Calculated properties

Within HSE06, substitutional Al on the Ti site in rutile (titanium(IV) oxide) (charge +1, spin 1, about Cs symmetry, nucleus: Ti with 6 O at 1.84 to 2.15 Å, 2.15 Å from the atom with the most spin, mean of 2 alike) is found to have an isotropic ⁴⁷Ti hyperfine coupling a of 1.42 MHz, an axial ⁴⁷Ti hyperfine coupling b (A∥ = a + 2b) of -0.08 MHz, a quadrupole coupling eQVzz/h of ⁴⁷Ti of -18.2 MHz, a field-gradient asymmetry η of 0.46, a net spin on the atom (in its Voronoi cell) of -0.019 electrons and a net s spin on the atom (in its PAW sphere) of -0.001 electrons.